Calculated properties

Task: estimate the RPBE//rev-vdW-DF2 result for the dissociation of adsorbed HCOOH into adsorbed HCO and adsorbed OH on Ru(0001) bearing 2.5 acetylacetonate ligands per nm² (1.59 nm² cell, acac: acetylacetonate) (remark: the clean surface's cell may differ in width; the top lies below the separated reactants or products).
Answer: ΔETS relative to the clean surface (gas-phase reference for both) 0.01 eV

Task: estimate the rev-vdW-DF2 result for the reaction Mo(CH2CHCH2)Cp(CO)2* → Mo(CH2CHCH2)Cp(CO)* + CO* on Mo(321) precovered with 6.6 CO per nm² (1.67 nm² cell) (remark: this method missed its lab check on clean surfaces' barriers; the saddle has no imaginary mode on a rigid slab; the clean surface was searched harder than the layer; the saddle is mainly another motion than the bond's breaking).
Answer: ΔETS relative to the clean surface (gas-phase reference for both) 1.70 eV

Q: What does optB88-vdW//rev-vdW-DF2 give for bond cleavage in HCOOH* to yield CHOH* and O* on Rh(111) with an acetylacetonate adlayer of 1.3 ligands nm⁻² (1.57 nm² cell, acac: acetylacetonate) (remark: the same calculation in rev-vdW-DF2 missed its lab check on clean surfaces' barriers; the barrier may be too high, as the path starts above the reactants' lowest state; the clean surface's value is doubtful; the clean surface's cell may differ in width)?
A: The ΔETS relative to the clean surface (gas-phase reference for both) is -0.11 eV.

Task: estimate the RPBE//rev-vdW-DF2 result for the reaction Ir(MeCp)(cod)* → Ir(MeCp)* + cod* on Ir(211) precovered with 1.1 (MeCp) per nm² (1.82 nm² cell, cod: 1,5-cyclooctadiene) (remark: DFT didn't follow the whole path; it binds differently on the clean surface; the clean surface's value is doubtful).
Answer: ΔETS relative to the clean surface (gas-phase reference for both) 1.21 eV